* Zn4P6N12S in I-43m, no. 217, As(P) defect, 1/12 substitution: RS-DDH computed max. energy gap near E_F 6.267 eV, computed energy gap between occupied and unoccupied states 6.267 eV
* TiV3C2P2 in P3m1, (11-20) surface, 6.1 Å film: PET-MAD-S 1.6 (machine-learned potential) γ_surf 2.59 J/m^2
* Zr6NbMoC8 in C2/m, no. 12, S(C) defect (site 2 of 4), 1/24 substitution: r2SCAN-L (remark: doubtful: it includes the strain energy of another functional's geometry) substitution energy E_sub -0.90 eV
* AgNi5Se8 in I-4m2, neutral Se-on-Ni antisite (4-fold site), 28-atom cell, from the pure elements: PET-OMat-S (machine-learned potential) defect formation enthalpy ΔH_f 1.28 eV